Computed values

Formula  Space group  System  Method  Remark  E_f [eV]
HfPd2In  P4/mmm  neutral Pd vacancy, 32-atom cell, from the pure elements  DFT (PBEsol)  -  1.83
WB2  R-3m  neutral O interstitial, 36-atom cell, B-rich  HSE06 hybrid DFT  doubtful: it includes the strain energy of another functional's geometry  1.33
MoSeTe  No. 186  neutral molybdenum monovacancy, 24-atom cell, from the pure elements  HSE06 hybrid DFT  doubtful: it includes the strain energy of another functional's geometry  4.49
GaZn2La3  No. 65  neutral lanthanum monovacancy (next to 4 Ga and 4 Zn), 24-atom cell, from the pure elements  HSE06 hybrid DFT  doubtful: it includes the strain energy of another functional's geometry  1.53